First-principles data

[HSE06] ordered AlSb0.75As0.25 (#215), W_Al defect, ordered alloy: r_min(W–As), charge state q = 0 = 2.50 Å, distance of the W atom from the lattice site, charge 0 = 0.30 Å
[r2SCAN+rVV10] ordered AlSb0.5As0.5 (#115), W_Al defect, ordered alloy: r_min(W–As), charge state q = +1 = 2.49 Å, distance of the W atom from the lattice site, charge +1 = 0.09 Å, r_min(W–As), charge state q = 0 = 2.52 Å, distance of the W atom from the lattice site, charge 0 = 0.22 Å